First-principles data

## bare Ir(111), ordered monolayer of the alkyne C20H38 (R-C≡CH → RCC* + ½ H2, R = octadecyl), 5.24 molecules per nm², 1 per cell
rev-vdW-DF2 results
remark: this kind of calculation missed its lab check; such tilts were far too large
tilt of the tails from the surface normal: 2 degrees

## hydroxylated monoclinic HfO2(-111) with terminal and bridging OH densities of 2.3 and 2.3 nm⁻² respectively, ordered monolayer of the silanetriol C4H12O3Si (O-H* + R-Si(OH)3 → O-Si(OH)2R* + H2O, R = butyl), 2.29 molecules per square nanometre, with 1 in the computational cell
rev-vdW-DF2 results
remark: this kind of calculation missed its lab check; such tilts were far too large; the silanes aren't cross-linked; protons moved, so the layer isn't quite the equation's product; includes a rearrangement of the surface
tilt of the tails from the surface normal: 72 degrees